First-principles data

DFT (r2SCAN) run on Y4Rh5In (P4/mmm) finished: formation energy from the elements = -0.80 eV atom⁻¹
DFT (r2SCAN) run on V6MoFe (P4/mmm) finished: formation energy from the elements = -0.05 eV atom⁻¹
DFT (r2SCAN) run on Al1 Pt2 Zr1 (P6_3/mmc, hexagonal) finished: formation energy from the elements = -1.24 eV atom⁻¹
r2SCAN+rVV10 run on Ba4 Bi1 S2 (Cmcm, orthorhombic) finished: formation energy from the elements = -1.79 eV atom⁻¹
r2SCAN+rVV10 run on C9H12LiNO3 (P-1, triclinic) finished: formation energy from the elements = -0.39 eV atom⁻¹
DFT (r2SCAN) run on Bi2 Mg1 O5 (P2_1/c, monoclinic) finished: formation energy from the elements = -1.48 eV atom⁻¹
DFT (r2SCAN) run on B3 Ca1 Pt6 (Cm, monoclinic) finished: formation energy from the elements = -0.48 eV atom⁻¹
r2SCAN+rVV10 run on Br9 C2 Er5 (P2_1/c, monoclinic) finished: formation energy from the elements = -1.83 eV atom⁻¹